Simulation summary

GeSbF<sub>5</sub> [C2/c, No. 15]
functional: DFT-r2SCAN
remark: doubtful: two programs disagree under PBEsol
b: 7.292 Å

TeSeO<sub>4</sub> [Pmc2<sub>1</sub>, No. 26]
functional: r²SCAN+D3(BJ)
remark: doubtful
b: 4.294 Å
unit-cell edge length c: 7.888 Å

La<sub>6</sub>Tl<sub>3</sub>In [Pmm2, No. 25]
functional: DFT-PBEsol
remark: doubtful
b: 8.125 Å

Ag<sub>3</sub>SiF<sub>7</sub> [Cm, No. 8], +4.5% biaxial strain in the (100) plane
functional: DFT-PBEsol
b: 7.397 Å
average nearest-neighbour interatomic distance: 1.882 Å
minimum first-shell coordination distance d<sub>min</sub> of F: 1.677 Å
maximum distance from F to its first-shell neighbors: 2.269 Å